TmBiS3 (P2_13, #198); r2SCAN+rVV10; E_f: -1.36 eV per atom
Fe5SiN6 (C2, #5); DFT (r2SCAN); E_f: -0.34 eV per atom
MgInSbTe (I2_12_12_1, #24); r2SCAN+rVV10; E_f: -0.50 eV per atom
TaNb4S4 (Cm, #8), without spin polarization; DFT (r2SCAN); E_f: -0.97 eV per atom
V2AsSe (P2_1/m, #11); DFT (PBEsol); E_f: -0.61 eV per atom
Ag16Al16GeSe23S8 (P2, #3); r2SCANh; E_f: -0.78 eV per atom
MgIn6Ti(BO3)8 (R-3, #148); DFT (r2SCAN); E_f: -2.43 eV per atom
Mg5Rh4Hg2 (P4/mmm); DFT (r2SCAN); E_f: -0.39 eV per atom
Mg35Se (Cm, #8); DFT (r2SCAN); E_f: -0.02 eV per atom
ZnWN2 (P63/mmc); DFT (r2SCAN); E_f: -0.41 eV per atom
CsNb19Sb5Te4 (P4mm, #99); r2SCAN+rVV10; E_f: -0.25 eV per atom
YTa3C4 (R-3m); DFT (PBEsol); E_f: -0.62 eV per atom